DD-r2SCANH predicts that Cs2H2Te in #15 ((010) biaxial strain, ε = -1%) has a calculated Eg^dir of 4.818 eV.
HISS gives C3H5N9 in #2 (+2% biaxial strain in (001), no Poisson relaxation) a calculated Eg^dir of 5.443 eV and a hole effective mass mh* harmonically averaged over directions of 5.415 m0.
DFT-PBEsol predicts that NaCu2SbS4 in I-42m (on the lattice of AgCu2SbS4) has a calculated Eg^dir of 0.202 eV.
hybrid DFT (HSE06) predicts that Ba3SrTaNbO9 in #156 has a calculated Eg^dir of 4.798 eV.
DD-PBE0 predicts that BaSrYTaO6 in I-4 has a calculated Eg^dir of 5.785 eV.
rev-vdW-DF2 predicts that chlorine in #64 (at p = 1.5 GPa) has a calculated Eg^dir of 2.134 eV.
hybrid DFT (HSE06) predicts that Sr2Sc2O5 in #123 has a calculated Eg^dir of 3.490 eV and a median photon energy hν for optical transitions of 9.635 eV.
MS-PBEl gives ordered ZnSe0.375Te0.625 in #156 a calculated Eg^dir of 0.808 eV.
DD-RSH-CAM predicts that double perovskite LiLa2TaO6 ([100], [010] shear strain component = +1.2%) has a calculated Eg^dir of 6.972 eV.
HLE17 gives SrAu2SnSe4 in #23 (at p = 2 GPa) a calculated Eg^dir of 0.883 eV.
DFT-PBEsol gives InGa2Al3As6 in #156 a calculated Eg^dir of 0.556 eV.
Measurements on Kr (solid, Fm-3m) find a band gap of 11.61 eV. LDA (VWN) predicts that krypton in #225 has a calculated Eg^dir of 6.789 eV.
GW (G0W0 from HSE06) gives Ge4Sn2S3Te3 in #156 a calculated Eg^dir of 0.741 eV.
hybrid DFT (HSE06) gives BaSrY2O5 in #2 (+1.5% biaxial strain in (001), no Poisson relaxation) a calculated Eg^dir of 4.769 eV.
vdW-DF2 gives MgSn3S4 in #166 a calculated Eg^dir of 0.417 eV.
r2SCANh predicts that C10H9BrClNO2 in #4 (at p = 2 GPa) has a calculated Eg^dir of 4.753 eV.